formula & case & method & remark & smallest r(Cl–Cu) to a substrate atom [Å] & Cl-Cu bond length to surface (max) [Å] & vertical offset Δz from the highest non-H atom of the pre-adsorption surface [Å] \\
\hline
adsorbate-free Cu (111) facet & Cl atom (bonded to 3 Cu of the surface) of reacted POCl3 (split into Cl2OP (on Cu) and Cl (on Cu)), areal coverage of 1.14 per square nanometer & r2SCAN+rVV10 & other products may be lower & 2.35 & 2.37 & 1.9 \\